DFT results

compound & system & functional & remark & quadrupole coupling C_Q of ⁶⁷Zn [MHz] & field-gradient asymmetry η \\
\hline
amorphous indium gallium zinc oxide with an atomic ratio of In:Ga:Zn = 5:1:6 & Zn atom (bonded to 4 O; 3.19 Å from the defect) at interstitial H (charge -1; as H on metal; nearest metals Zn at 1.7 Å, Zn at 1.8 Å, Zn at 2.9 Å, Zn at 2.9 Å and In at 3.1 Å) & DFT (r2SCAN) & such values missed their lab check; a learned potential made the glass; usually not the lowest form at this charge & 19.7 & 0.30 \\
a-InZnO (In:Zn = 1:3) & Zn atom (bonded to 3 O; to 4 O without the defect; 2.85 Å from the defect) at an O vacancy holding one H (charge +1; as H on metal; the missing O was bonded to 1 In and 3 Zn; nearest metals Zn at 2.0 Å, Zn at 2.1 Å, In at 2.4 Å, Zn at 2.8 Å and Zn at 3.4 Å) & DFT (r2SCAN) & such values missed their lab check; a learned potential made the glass & 52.4 & 0.55 \\